Q: What does r²SCAN+rVV10 give for C$_{13}$H$_{18}$BrNO$_{2}$ (P$\bar{1}$)?
A: The incompressibility is 13 GPa.

Task: estimate the r²SCAN+rVV10 result for C$_{8}$H$_{34}$Co$_{4}$N$_{4}$O$_{18}$P$_{6}$ (P$\bar{1}$).
Answer: incompressibility 20 GPa

Q: What does r²SCAN+rVV10 give for monohydrocalcite (CaCO$_{3}$·H$_{2}$O)?
A: The incompressibility is 58 GPa.

Task: estimate the r2SCAN meta-GGA result for Ti3V2Mn3 (Immm).
Answer: incompressibility 101 GPa

Task: estimate the r2SCAN meta-GGA result for Nb10Ge7 (P-31m).
Answer: incompressibility 186 GPa

Task: estimate the r2SCAN meta-GGA result for Al$_{3}$Pt$_{4}$NiY$_{2}$ (P$\bar{4}$m2).
Answer: incompressibility 145 GPa

Task: estimate the r²SCAN+rVV10 result for monoclinic MnInSn2S5 (P2_1).
Answer: incompressibility 26 GPa

Q: What does r2SCAN meta-GGA give for AlIr$_{2}$Sc$_{4}$ (R$\bar{3}$m)?
A: The incompressibility is 119 GPa.

Q: What does r2SCAN meta-GGA give for Ca$_{3}$Sr$_{2}$P$_{4}$ (P2$_{1}$/c)?
A: The incompressibility is 52 GPa.

Task: estimate the r2SCAN meta-GGA result for RhCoSrAs$_{2}$ (I$\bar{4}$m2).
Answer: incompressibility 73 GPa

Q: What does r2SCAN meta-GGA give for BaScSe2F (P4/mmm)?
A: The incompressibility is 66 GPa.

Task: estimate the r2SCAN meta-GGA result for Pt$_{2}$LaCaSi$_{2}$ (P$\bar{3}$m1).
Answer: incompressibility 96 GPa

Task: estimate the r²SCAN+U result for BaMn$_{2}$O$_{9}$P$_{2}$ (C2).
Answer: incompressibility 66 GPa

Q: What does r2SCAN meta-GGA give for Bi$_{2}$YO$_{4}$I (P4/mmm)?
A: The incompressibility is 73 GPa.

Task: estimate the r2SCAN meta-GGA result for Hf$_{3}$CP (Cmcm).
Answer: incompressibility 180 GPa

Q: What does r2SCAN meta-GGA give for LaOsGe3 (I4mm)?
A: The incompressibility is 108 GPa.

Task: estimate the r²SCAN+rVV10 result for La4SbAsTe2 (P2/m).
Answer: incompressibility 62 GPa

Q: What does r²SCAN+rVV10 give for Au$_{2}$CuRbS$_{2}$ (C2/m)?
A: The incompressibility is 20 GPa.

Task: estimate the r2SCAN meta-GGA result for GaIn$_{3}$Au$_{2}$ (P$\bar{4}$m2).
Answer: incompressibility 72 GPa

Q: What does r2SCAN meta-GGA give for Ni$_{9}$Mg$_{2}$Sc (R$\bar{3}$m)?
A: The incompressibility is 155 GPa.

Task: estimate the r2SCAN meta-GGA result for CuSrAsF (P4/nmm).
Answer: incompressibility 68 GPa

Q: What does r2SCAN meta-GGA give for Mo$_{2}$W$_{2}$V (R$\bar{3}$m)?
A: The incompressibility is 277 GPa.

Task: estimate the r²SCAN+rVV10 result for InRbTe$_{2}$ (I4/mcm).
Answer: incompressibility 21 GPa

Q: What does r2SCAN meta-GGA give for SnMnSr (P4/nmm)?
A: The incompressibility is 42 GPa.